Formula & Symmetry & System & Theory & Remark & Result \\
\hline
surface reaction NbI$_{5}$(ads) + SiCl$_{3}$(ads) → NbI$_{4}$(ads) + SiCl$_{3}$I(ads) on Si-terminated NbSi$_{2}$(10-12) & - & - & rev-vdW-DF2 & this method missed its lab check; further bonds break past the saddle & E$_{TS}$ − E$_{IS}$, with the reactants adsorbed separately as the initial state 0.45 eV \\
one In atom on a free-standing pristine MoSe$_{2}$ monolayer with the trigonal prismatic 1H structure & - & - & RPBE on r2SCAN+rVV10 geometries & the same calculation in r2SCAN+rVV10 missed its lab check & binding energy at the global-minimum site with respect to the free atom, positive if bound 0.48 eV; energy at the top of the pass-through barrier, relative to the atom far from the sheet 4.76 eV \\
Cl substituting for Ru at the Σ5 (210)[001] symmetric tilt grain boundary in RuAl with the CsCl structure & - & Γ = 1/1.19 atoms/nm² & PBEsol & not checked against measurements & change in Griffith work of interfacial separation per solute atom (Rice-Wang, negative if embrittling), solute kept at the site where cleavage finds it -1.84 eV \\
(111)-oriented bixbyite In$_{2}$O$_{3}$ with a bare surface & - & surface In atom (bonded to 5 O, and to S of the adsorbate; 0.8 Å below the adsorbate-free surface's top heavy atom; one of 2 alike) beside reacted EtSH (split into C2H5S (on In) and H (on O)), 0.56 nm⁻² coverage & HSE06 ΔSCF on r2SCAN+rVV10 geometries & its lab check passed, but had no case like this; other products may be lower & In 3d5/2 core-level shift with respect to the substrate line 0.02 eV \\
parallel-stacked bilayer H-MoTe$_{2}$ sliding from AbA BcB to AbA CaC & - & 8 GPa pressure applied perpendicular to the layers, first letter is the lowest site, anion sites in capitals & optB86b-vdW & not checked against measurements & in-plane lattice constant held at the single-layer value 3.518 Å; change in electrostatic potential difference across the slab (vacuum above minus vacuum below) 255.7 mV; 2D switchable OOP polarization (half the absolute change in dipole moment per area) 1.132 pC/m; monolayer 2D elastic constant C11 89.4 N/m; monolayer 2D elastic constant C12 19.7 N/m \\
the gas-phase protolysis TaBr5 + HCl → TaBr4Cl + HBr & - & - & transition-state theory with Eckart tunneling on CCSD(T)//ωB97X-D3(BJ) & the same calculation in ωB97M-V missed its lab check on rates; its basis overbinds saddles with such heavy atoms, so the barrier is probably too low & log10 k at 100 °C (high-pressure limit, k in cm³ molecule⁻¹ s⁻¹) -15.7; log10 k at 200 °C (high-pressure limit, k in cm³ molecule⁻¹ s⁻¹) -15.2; log10 k at 300 °C (high-pressure limit, k in cm³ molecule⁻¹ s⁻¹) -14.8; log10 k at 400 °C (high-pressure limit, k in cm³ molecule⁻¹ s⁻¹) -14.5 \\
monoclinic HfO2 & P21/c & Zr on Hf's site next to interstitial H, charge -1, C1 symmetry, local vibrational mode: the 3rd highest of 3 & HSE06 at r2SCAN's lattice & - & ω$_{harm}$ 990 cm^-1 \\
single Na atom on free-standing ML h-BN with an B-rich 5-7 tilt grain boundary (B-B bonds, misorientation 21.8°) & - & - & r2SCAN+rVV10 & this method missed its lab check & binding energy at the global-minimum site with respect to the free atom, positive if bound 0.37 eV; energy at the top of the pass-through barrier, relative to the atom far from the sheet 5.51 eV; lowest-energy-site energy with respect to bulk sodium 0.76 eV; energy of the penetration transition state referenced to bulk Na 6.64 eV; most favorable site energy, adatom on the perfect sheet as reference -0.23 eV; ΔE$_{TS}$ for passing through the sheet (ref. adatom on pristine sheet) 5.65 eV \\
decomposition of surface-bound CH$_{3}$N to surface-bound CH$_{2}$N and hydrogen adatom on Ru(10-15) & - & - & rev-vdW-DF2 & - & carbon-hydrogen distance in the activated complex (bond being broken) 1.51 Å; magnitude of the TS imaginary frequency with the slab atoms held fixed 877 cm^-1; total net Bader charge of the adsorbed species in the TS geometry -0.63 e; zero-point energy correction to the forward activation energy -0.14 eV \\
amorphous-phase InGaZnO$_{4}$ & - & O atom (bonded to 3 In; 3.08 Å from the defect) at an O vacancy (charge 0; the missing O was bonded to 3 In and 1 Zn; nearest metals In at 1.3 Å, In at 2.1 Å, Zn at 2.2 Å, In at 2.9 Å and Ga at 3.0 Å) & LAK on r2SCAN geometries & such values missed their lab check; a learned potential made the glass & C_Q (e²qQ/h) of ¹⁷O 4.27 MHz \\
gas-phase dissociative ionization e⁻ + GaCl(NMe3) → Ga(NMe3) + Cl⁺ + 2 e⁻ & - & - & r2SCAN-D4//ωB97X-D3(BJ) & not checked against measurements & thermochemical threshold at 0 K 17.85 eV \\
bare Cu(111) & - & bis(ethylcyclopentadienyl)ruthenium adsorbed on a full inhibitor layer of butanethiol (bound by BuSH → C4H9S* + ½ H2; 6.1 per nm²), less one molecule per cell,, 1.48 nm² cell, gas at 10 Pa & transition-state theory on optB88-vdW//r2SCAN+rVV10 & not checked against measurements; with estimated vibrations & log10 θ$_{mol}$,eq (fractional, non-reactive) at 250 °C -5.3 \\
Br atom elimination from CHBr upon gas-phase electron capture to leave the CH⁻ anion & - & - & CCSD(T)//ωB97X-D3(BJ) & not checked against measurements; a ground state's spin is unsure; spin-contaminated & thermochemical threshold at 0 K 2.07 eV \\
the reaction SiH2F2* → SiHF2* + H* on Si-terminated tetragonal MoSi2(112) & - & - & rev-vdW-DF2 & this method missed its lab check; the barrier may be too low, as DFT didn't follow the whole path & E$_{a}$ from the adsorbed reactant 0.40 eV; apparent activation energy relative to the gas-phase reactant 0.16 eV \\
Si & Fd-3m, no. 227 & ISF lying in the (111) plane & LDA on r2SCAN geometries & - & planar fault energy 36.2 mJ/m² \\
β-Si$_{3}$N$_{4}$(0001) surface with 6.0 NH$_{2}$ and 6.0 NH groups per nm² & - & Si atom (in SiH2; bonded to 2 H, and to N of the surface) of the adsorbed product of the step N-SiH3* + H → N-SiH2* + H2 (earlier: SiH3(NiPr2) binds at N-H and loses NiPr2 as HNiPr2), 0.67 nm⁻² coverage & r2SCAN ΔSCF on r2SCAN+rVV10 geometries & its lab check passed, but had no case like this; the product may have lower forms & Si 2p3/2 CLS in the initial-state approximation, relative to the substrate peak -0.04 eV \\
OH-terminated amorphous Al$_{2}$O$_{3}$ (7.2 OH nm⁻²) & - & PH3 adsorbed, slab cell with a surface area of 1.11 nm² & transition-state theory on optB88-vdW//r2SCAN+rVV10 & not checked against measurements; includes a surface proton's move; one patch of a glass that a learned potential made; the slab has a lower form & activation energy of non-dissociative desorption at 250 °C (Arrhenius) 0.38 eV; log10 k$_{des}$ (k$_{des}$ in s⁻¹) for desorption of the intact molecule at 150 °C 10.2; log10 k$_{des}$ (k$_{des}$ in s⁻¹) for desorption of the intact molecule at 250 °C 11.0; log10 k$_{des}$ (k$_{des}$ in s⁻¹) for desorption of the intact molecule at 350 °C 11.6; log10 k$_{des}$ (k$_{des}$ in s⁻¹) for desorption of the intact molecule at 450 °C 12.0 \\
V_O in a-In-Ga-O (In:Ga = 1:5) & - & 180-atom supercell, sample 7, E$_{F}$ at the CBM, referenced to ½O$_{2}$ & HISS & a learned potential made the glass; not checked against measurements & combined formation (lowest) and long-range migration energy, E$_{f}$ + E$_{b}$, in the +2 charge state 5.21 eV \\
free-standing monolayer h-BN with a four-atom hole (one N and its three neighbours) whose 6 rim atoms each carry one H, plus one adsorbed Cr atom & - & - & HSE06+rVV10 on r2SCAN+rVV10 geometries & not checked against measurements & through-plane migration barrier across the sheet from the landing site 1.21 eV \\
bare (100) face of TiN & - & surface Ti atom (bonded to 5 N, and to N of the adsorbate; level with the adsorbate-free surface's top heavy atom; one of 3 alike) beside intact adsorbed Ta(NMe2)5, 0.86 nm⁻² coverage & PBEsol ΔSCF on r2SCAN+rVV10 geometries & its lab check passed, but had no case like this & Ti 2p3/2 core-level shift with respect to the substrate line 0.14 eV \\
saddle point for the gas-phase BCl$_{3}$ + N$_{2}$H$_{4}$ → BCl$_{2}$NHNH$_{2}$ + HCl protonolysis reaction & - & singlet pathway & ωB97X-D3(BJ) & - & magnitude of the imaginary vibrational frequency 775 cm^-1; net charge of the first reactant fragment from Hirshfeld population analysis -0.27 e \\
perovskite-type SrTiO$_{3}$ in which lanthanum replaces 1 of the strontium atoms and aluminum replaces 1 of the titanium atoms in 4 formula units & - & lowest arrangement found, (111) film at +2% biaxial strain, space group P1, pseudocubic axes a ≤ b ≤ c & r2SCAN+rVV10 & not checked against measurements; for one orientation of the dopants & lattice parameter a 3.896 Å; cell parameter along the b axis 3.899 Å; cell length c 3.912 Å; volume per formula unit 59.38 Å³; average inter-octahedral bond angle at the shared anions 170.2 deg; maximum deviation from 90° of the angles between lattice vectors 1.3 deg \\
Rh(PF$_{3}$)_ads → Rh_ads + PF$_{3}$_ads step on the Al/Rh-terminated RhAl(110) surface & - & - & RPBE//rev-vdW-DF2 & this method puts whole depositions too far uphill & surface reaction energy ΔE, each adsorbate in its own cell 0.07 eV \\
HfB$_{2}$ & P6/mmm, no. 191 & neutral Hf vacancy (VHf) & PBEsol on r2SCAN geometries & not checked against measurements; may not be converged with the cell's size & formation energy with μ_Hf = E$_{bulk}$(Hf) 5.10 eV \\